DFT results

When Li2Ca3C4 (space group I4/mmm) is calculated with r2SCAN with the coupling to phonons, the Sommerfeld coefficient γ in r2SCAN is 11.05 mJ/(mol K²).
We ran r²SCAN on AlCu₂Sc (space group Fm-3m) and found that its magnetic moment is 0.00 μB/atom.
We ran a switching path (energies and Berry phases in r2SCAN+rVV10) on CuI₃ (space group Cm) and found that its ideal switching field is 7.2 MV/cm.
When LiSe₂Sn (space group I4₁/amd) is calculated with anisotropic Eliashberg theory in r2SCAN, the superconducting temperature by anisotropic Eliashberg theory in r2SCAN is 3.8 K.